Simulation summary

We ran DFT-HSE06 on monoclinic PdGeSe3 (C2/m, #12) and found that its optical transition energy (median) is 4.420 eV.

We ran HISS on a neutral Ba interstitial (Ba_i) in monoclinic ScBaAsO5 (C2/c, #15) (supercell of 32 atoms) and found that its theoretical widest band gap in the vicinity of the Fermi level is 4.610 eV and its theoretical HOMO-LUMO gap is 4.610 eV.

We ran DFT-PBEsol on the (110) facet of cubic CoRuMnV (F-43m, #216) (t_film = 4.1 Å) (remark: doubtful) and found that its N(E) within ~0.2 eV of EF is 1.173 states/eV per atom, its spin polarisation near the Fermi level is 7.72 % and its maximum site-projected spin moment is 3.377 μ_B.

When tetragonal Ga3Mg (I4/mmm, #139) is calculated with optB88-vdW, the N(E) within ~0.4 eV of EF is 0.344 states/eV per atom.

We ran PET-OMat-S (machine-learned potential) on a neutral Ti-on-Si antisite (Ti_Si) (next to 1 Ni, 3 Si and 3 Ti) in rhombohedral Ni2CoTi2Si10 (R-3m, #166) (45-site supercell, all Δμ = 0 relative to the elemental phases) and found that its defect formation enthalpy ΔHf is 1.28 eV.

When the (101) facet of tetragonal Al2CuSc3 (P4/mmm, #123) (t_film = 12.3 Å) is calculated with DFT-HSE06, the N(E) within ~0.2 eV of EF is 0.395 states/eV per atom.

We ran WC on Cs2MnCl6 (Fm-3m) and found that its maximum site-projected spin moment is 2.925 μ_B.

We ran HSE06+D3 on rhombohedral scandium sesquiselenide (R-3m, #166) and found that its lattice parameter along the a axis is 3.856 Å, its length of lattice vector c is 28.57 Å, its crystal density is 4.426 g/cm^3, its nearest-neighbor distance averaged over all atoms is 2.645 Å and its mean layer spacing is 9.522 Å. As measured, Sc2Se3 (Sc2S3 type, orthorhombic, Fddd) has a density of 4.55 g/cm³ (298 K).

When Y2AgAl8 (P4/mmm) is calculated with DFT-r2SCAN, the lattice parameter along the a axis is 4.327 Å and the length of lattice vector c is 11.16 Å.

When the (010) surface of ScZr4In (Cmmm) (21.2 Å film) is calculated with optB86b-vdW, the N(E) within ~0.2 eV of EF is 1.415 states/eV per atom.

When the (010) facet of orthorhombic AlMnSi (Pnma, #62) (t_film = 7.6 Å) is calculated with DFT-PBEsol, the maximum site-projected spin moment is 2.918 μ_B.

When monoclinic ordered In0.75Ga0.25Te0.5Se0.5 (Pm, #6) is calculated with r2SCAN+D3(BJ), the theoretical widest band gap in the vicinity of the Fermi level is 0.620 eV and the theoretical HOMO-LUMO gap is 0.620 eV.

When the (0001) facet of hexagonal Al3Cr (P6_3/mmc, #194) (t_film = 9.1 Å) is calculated with DFT-r2SCAN, the N(E) within ~0.2 eV of EF is 0.482 states/eV per atom, the spin polarisation near the Fermi level is -18.38 % and the maximum site-projected spin moment is 3.352 μ_B.

We ran rev-vdW-DF2 on orthorhombic Ag3Ni6NbTi5 (Cmmm, #65) (middle one of the dopant pairs) (remark: doubtful: it includes the strain energy of another functional's geometry) and found that its pair association energy (negative favors association) is -0.031 eV.

When Ni substituting for Ti (Ni_Ti) in tausonite (strontium titanium oxide) (25% Ni doping) is calculated with evGW0@PBEsol, the theoretical widest band gap in the vicinity of the Fermi level is 2.252 eV and the theoretical HOMO-LUMO gap is 2.252 eV. When undoped SrTiO3 (Pm-3m) is measured, the band gap is 3.22 eV.

When monoclinic ordered ZnIn2Se0.5S3.5 (Pm, #6) is calculated with r2SCAN+D3(BJ) (remark: doubtful: it includes the strain energy of another functional's geometry), the mixing energy relative to ZnIn2S4 and ZnIn2Se4 in the R3m structure is -1.347 meV/atom.

We ran DFT-r2SCAN on S substituting for Te (S_Te) (site 1 of 2) in rhombohedral Bi3Sc8AsTe4 (R-3m, #166) (1/8 substitution) and found that its N(E) within ~0.4 eV of EF is 0.535 states/eV per atom.

When a slab cut parallel to the (110) plane of lead hexafluorozirconate (~9 Å thick, outermost F replaced by Br) is calculated with DFT-r2SCAN, the electron affinity χ is 3.58 eV.

When a (110) film of Co5Pt4 (about 11 Å thick ({100} on the underlying cubic axes), with Fe for the outermost Co) is calculated with PBEsol+DMFT, the theoretical energy band gap is 0.00 eV.

We ran DFT-r2SCAN on hexagonal Ag3Pt2Sc3 (P-62m, #189) and found that its E_form is -0.76 eV atom⁻¹.

When cubic ordered Ni2Sn0.5Si0.5O4 (F-43m, #216) is calculated with DFT-r2SCAN, the Voigt–Reuss–Hill shear modulus is 67.60 GPa, the Young's modulus (Voigt–Reuss–Hill average) is 182.1 GPa, the maximum site-projected spin moment is 1.657 μ_B, the mixing energy relative to Ni2SiO4 and Ni2SnO4 in the Fd-3m structure is 22.64 meV/atom, the Hill-averaged Poisson ratio is 0.347 and the polycrystalline P-wave velocity is 6.987 km/s.

We ran BEEF-vdW on a neutral C interstitial in AgSn2 (I4/mmm) (27-atom cell) and found that its N(E) within ~0.4 eV of EF is 0.403 states/eV per atom.

We ran vdW-DF-C09 on monoclinic HgPb3Sn2Se6 (C2/m, #12) (remark: doubtful: it includes the strain energy of another functional's geometry) and found that its E_form is -0.51 eV atom⁻¹.

We ran DFT-HSE06 on the (10-10) surface of Ga6P5As (P31m) (5.8 Å film) and found that its nearest-neighbor distance averaged over all atoms is 2.338 Å, its film thickness (nucleus to nucleus) is 4.236 Å and its shortest interatomic distance is 2.301 Å.

We ran DFT-PBEsol on the neutral Ti vacancy (V_Ti) (site 2 of 2) in monoclinic Ti3C2O (C2/m, #12) (36-site supercell, all Δμ = 0 relative to the elemental phases) and found that its defect formation enthalpy ΔHf is 5.20 eV.

When tetragonal Pt2CoZr (I4/mmm, #139) is calculated with SevenNet-l3i5 (machine-learned potential) (remark: without LO-TO splitting), the highest-frequency Γ mode without LO–TO splitting is 223 cm⁻¹.

We ran DFT-PBEsol on the (100) surface of PtTe5 (P2/m) (15.3 Å film) and found that its surface formation energy is 0.31 J/m2.

We ran DFT-r2SCAN on the (001) facet of tetragonal SnIn4Mg4 (I4/mmm, #139) (t_film = 8.8 Å) and found that its nearest-neighbor distance averaged over all atoms is 2.972 Å, its film thickness (nucleus to nucleus) is 6.875 Å and its shortest interatomic distance is 2.888 Å.

We ran HSE12s on Sn substituting for Ge (Sn_Ge) (site 2 of 4) in orthorhombic V5Ta5Ge6 (Amm2, #38) (1/12 substitution) and found that its N(E) within ~0.4 eV of EF is 0.413 states/eV per atom.

When Y substituting for Ba in cubic BaZrO3 (Pm-3m) (1 in 8) is calculated with DFT-PBEsol (remark: doubtful), the substitution energy E_sub is 1.28 eV.

When In substituting for Si in Li2CdSiS4 (I-4) (1 in 4) is calculated with MACE-MPA-0 (machine-learned potential), the substitution energy E_sub is 0.83 eV.

When the (100) facet of orthorhombic Ga5N2P2As (Imm2, #44) (t_film = 7.3 Å) is calculated with HISS (remark: doubtful: it includes the strain energy of another functional's geometry), the surface formation energy is 0.86 J/m2.